Simulation summary

r2SCAN+rVV10//rev-vdW-DF2 run on reaction Mo(C6H6)* → Mo(cyclo[CCHCHCHCHCH])* + H* on Mo(110) (remark: this method puts whole depositions too far uphill) finished: ΔE_r (each adsorbed species calculated separately) = -0.45 eV